DFT results

N on C's site with added H near the interface of SiO2 on 4H-SiC(11-20), 2.4 Å into the 4H-SiC from interface 1 / HISS (remark: one site in one model; shallow levels aren't counted; the passivant doesn't stay bonded at the defect; its depth differs with its charge) / stable charge state at the VBM of 4H-SiC: 2 e / thermodynamically stable charge state with the Fermi level at the 4H-SiC CBM: 0.00 e